Calculated properties

GdPuCl6 [C2]
functional: r2SCAN+rVV10
shortest Gd–Cl bond length: 2.67 Å
shortest Pu–Cl bond length: 2.72 Å

Au₇Zn₂ [P3̄m1, #164]
functional: DFT (r2SCAN)
average volume per atom: 16.8 Å^3/atom

WIr₅Ga₄ [P4/mmm, #123]
functional: DFT (r2SCAN)
compression modulus: 264 GPa

Pb₂SnCl₆ [P4₂/mnm, #136]
functional: r2SCAN+rVV10 shifted to the HSE06 gap
threshold energy for direct absorption of 1 per micrometer: 3.49 eV
calculated energy difference ΔE (absorption onset minus band gap): 0.21 eV
threshold energy for direct absorption of 10 per micrometer: 3.79 eV
direct optical absorption coefficient α at λ = 589 nm: 0.00 per μm
theoretical maximum power conversion efficiency of a 0.5 μm thick solar cell from direct absorption: 1.2 %

Sr2PtRuO6 [C2/m]
functional: hybrid DFT (HSE06)
calculated Eg (direct): 1.40 eV

Sc₆FeTe₂ [P6̄2m, #189]
functional: DFT (r2SCAN)
electric field gradient (EFG) Vzz at iron nuclei: 1.86 ×10²¹ V/m²
quadrupole asymmetry parameter for iron: 0.00
electric field gradient (EFG) Vzz at tellurium nuclei: -7.30 ×10²¹ V/m²
quadrupole asymmetry parameter for tellurium: 0.00

gallium [Cmcm, #63]
functional: DFT (r2SCAN)
imaginary part of the dielectric constant due to interband transitions at 0.5 eV: 20
imaginary part of the dielectric constant due to interband transitions at 0.75 eV: 33
imaginary part of the dielectric constant due to interband transitions at 1 eV: 56
imaginary part of the dielectric constant due to interband transitions at 1.25 eV: 41
imaginary part of the dielectric constant due to interband transitions at 1.5 eV: 40
imaginary part of the dielectric constant due to interband transitions at 2 eV: 44

TlHg2InBr8 [P-1]
functional: r2SCAN+rVV10
6s-projected electron count per Tl site in the occupied bands: 2.0
thallium 6s band centre (filled states only, valence band top at zero): -3.26 eV
6p-projected electron count per Tl site in the occupied bands: 0.8
5d-projected electron count per Hg site in the occupied bands: 10
mercury 5d band centre (filled states only, valence band top at zero): -5.98 eV
5s-projected electron count per In site in the occupied bands: 0.9

Ba4Mn3TiO12 [R-3m]
functional: r2SCAN+U
in-plane (ab) hole effective mass: 2.7 m0
c-axis hole effective mass: 3.2 m0

Pb4Cu(SO4)2(OH)6 [P-1]
functional: DFT (r2SCAN)
electron effective mass for density of states calculations: 12 m0
300 K effective density of conduction-band states NC: 1.1e+21 cm⁻³
gap to the next-higher conduction band in the same spin channel: 1.71 eV
exchange splitting between the conduction band minima of the two spin channels: 1.74 eV
valence-band hole effective mass: 17 m0
hole density-of-states effective mass: 9.1 m0

Mg₂CoBr₆ [P3̄1m, #162]
functional: r2SCAN+U+rVV10
average volume per atom: 25.9 Å^3/atom

La3IrIn2 [Cmmm]
functional: DFT (r2SCAN)
plasma energy: 3.47 eV
rms Fermi velocity ⟨v_F²⟩^(1/2): 3.87 ×10⁵ m/s
product of resistivity and mean free path: 17.3 ×10⁻¹⁶ Ω m²
plasma frequency along the direction where it is lowest: 2.46 eV
maximum plasma frequency: 4.64 eV
ρλ product along the best axis: 10.6 ×10⁻¹⁶ Ω m²

Li₂TlCrF₈ [Cmmm, #65]
functional: r2SCAN+U
electron effective mass for density of states calculations: 0.54 m0
300 K effective density of conduction-band states NC: 1e+19 cm⁻³
gap to the next-higher conduction band in the same spin channel: 2.76 eV
exchange splitting between the conduction band minima of the two spin channels: 0.16 eV
valence-band hole effective mass: 22 m0
hole density-of-states effective mass: 11 m0

Zr₃Ni₈Au [P3m1, #156]
functional: DFT (r2SCAN)
DOS(EF) (with SOC): 0.71 per eV per atom

La₂RuAu [Amm2, #38]
functional: DFT (r2SCAN)
remark: metallic, and in good metals electrons carry most of the heat
B/G ratio: 3.06
compressional wave velocity: 3.18 km/s
transverse speed of sound: 1.52 km/s
average elastic wave velocity vm: 1.71 km/s
Debye temperature (ΘD): 172 K
κph,min: 0.40 W/(m·K)

WRhPt₃ [C2/c, #15]
functional: DFT (r2SCAN)
plasma energy: 3.29 eV
rms Fermi velocity ⟨v_F²⟩^(1/2): 2.72 ×10⁵ m/s
product of resistivity and mean free path: 13.7 ×10⁻¹⁶ Ω m²
plasma frequency along the direction where it is lowest: 2.64 eV
maximum plasma frequency: 3.64 eV
ρλ product along the best axis: 11.5 ×10⁻¹⁶ Ω m²

9R-cesium nickel fluoride
functional: r2SCAN+U
electron effective mass for density of states calculations: 23 m0
300 K effective density of conduction-band states NC: 2.7e+21 cm⁻³
gap to the next-higher conduction band in the same spin channel: 0.00 eV
hole density-of-states effective mass: 21 m0
effective density of states in the valence band at 300 K: 2.4e+21 cm⁻³
energy separation to the next valence band of the same spin: 0.00 eV

C₁₂H₂₂N₁₀O₈ [P1̄, #2]
functional: r2SCAN+rVV10
E_above_hull: 373 meV/atom
cohesive energy (E_coh): 4.35 eV/atom
calculated density: 1.65 g/cm3

Na₃NpS₄ [P2/c, #13]
functional: DFT (r2SCAN)
maximum spin moment within an atomic sphere: 2.39 μB

BaPbCdBr₆ [P3̄1c, #163]
functional: r2SCAN+rVV10
electric field gradient (EFG) Vzz at cadmium nuclei: -0.43 ×10²¹ V/m²
quadrupole asymmetry parameter for cadmium: 0.00
electric field gradient (EFG) Vzz at bromine nuclei: -14.8 ×10²¹ V/m²
quadrupole asymmetry parameter for bromine: 0.42
absolute value of eQV_zz/h at the bromine nucleus: 111 MHz
highest ν_NQR(Br): 57.0 MHz

VRh₂Cu [Pmmn, #59]
functional: DFT (r2SCAN)
shortest Rh–Cu bond length: 2.56 Å
shortest V–Rh bond length: 2.56 Å

Ba₄CePu₃O₁₂ [Cm, #8]
functional: r2SCAN+U
μ_Ce: 0.03 μB

Co₃RuIr₄ [P4/mmm, #123]
functional: DFT (r2SCAN)
reflectivity (450 nm): 74 %
reflectivity (550 nm): 75 %
reflectivity (633 nm): 76 %
reflectivity (650 nm): 76 %

Mg₂Pd₃Zn [Cmmm, #65]
functional: DFT (r2SCAN)
reflectivity (450 nm): 51 %
reflectivity (550 nm): 59 %
reflectivity (633 nm): 67 %
reflectivity (650 nm): 69 %